| crystal | space group | theory | result |
|---|---|---|---|
| C<sub>10</sub>H<sub>20</sub>CdN<sub>10</sub>O<sub>10</sub> | P-1, #2 | r2SCAN+rVV10 | cadmium 4d occupation number per atom 10; band center ε_4d − E<sub>VBM</sub> of occupied Cd states -5.91 eV; carbon 2p occupation number per atom 2.3; band center ε_2p − E<sub>VBM</sub> of occupied C states -5.71 eV; oxygen 2p occupation number per atom 4.9; band center ε_2p − E<sub>VBM</sub> of occupied O states -3.73 eV |
| Cu<sub>4</sub>YCa | Immm, #71 | r2SCAN | B<sub>0</sub> 72 GPa |
| LaBaNaBr<sub>6</sub> | P-31c, #163 | HSE06 | calculated VBM–CBM gap 5.61 eV |
| Y<sub>3</sub>LiSiS<sub>7</sub> | P6<sub>3</sub>, #173 | r2SCAN | splitting of the top two valence bands 0.00 eV |
| UBi<sub>2</sub>Na<sub>3</sub>Te<sub>6</sub> | C2/m, #12 | r2SCAN+rVV10 | tellurium 5s occupation number per atom 1.8; band center ε_5s − E<sub>VBM</sub> of occupied Te states -11.23 eV; tellurium 5p occupation number per atom 4.7; band center ε_5p − E<sub>VBM</sub> of occupied Te states -2.76 eV |
| InTe | Fm-3m | r2SCAN+rVV10 | real part of the relative permittivity at 633 nm 9.8; Im(ε) at 633 nm 3.6 |
| SrSn<sub>4</sub>P<sub>6</sub>O<sub>24</sub> | R-3, #148 | HSE06 | calculated VBM–CBM gap 5.81 eV |
| CoSrGe<sub>2</sub>O<sub>6</sub> | C2/c, #15 | r2SCAN+U | density 5.11 g/cm³ |
| Ca4Pt2AgAu | R-3m | r2SCAN | colour parameter L* 81; a* value 1; CIE 1976 b* coordinate 8; C* value in CIELAB color space 8 |
| Cu<sub>3</sub>Ra<sub>2</sub>O<sub>4</sub>Cl<sub>2</sub> | I4/mmm, #139 | r2SCAN+U | net magnetization 0.09 μ_B/atom |
| NiTa8C4S8 | R-3m | r2SCAN | avg. Bader vol. (Ni) 10.4 Å³; avg. Bader vol. (Ta) 11.5 Å³; avg. Bader vol. (C) 11.9 Å³; avg. Bader vol. (S) 21.5 Å³ |
| VBi<sub>3</sub>O<sub>7</sub> | P-1, #2 | r2SCAN | shear modulus 26.7 GPa; Young's modulus 64.3 GPa; Poisson's coefficient ν 0.20; density 7.63 g/cm³; bulk modulus under hydrostatic loading 31.3 GPa; elastic anisotropy index Aᵁ 0.97 |
| Ga<sub>6</sub>Pt<sub>5</sub>Ca<sub>3</sub> | Pmmn, #59 | r2SCAN | nearest-neighbour Pt–Ga distance 2.54 Å; nearest-neighbour Ca–Ga distance 2.97 Å; nearest-neighbour Ca–Pt distance 2.98 Å |
| SnIr<sub>2</sub>BaSb | P2<sub>1</sub>/m, #11 | r2SCAN | antimony electric field gradient (V<sub>zz</sub>) 9.00 ×10²¹ V/m²; Sb quadrupolar asymmetry parameter η<sub>Q</sub> 0.28; magnitude of C<sub>Q</sub>(Sb) 118 MHz; highest-frequency Sb NQR line 34.9 MHz |
| GaRbCs<sub>2</sub>Br<sub>4</sub> | Imma, #74 | r2SCAN+rVV10 | atomic volume 40.6 Å³ per atom |
| AuPdF<sub>6</sub> | P-1, #2 | r2SCAN | electron effective mass along a direction 6° from [01−1] 1.7 m₀; effective electron mass m*<sub>e</sub> (∥ [011]) 4.7 m₀ |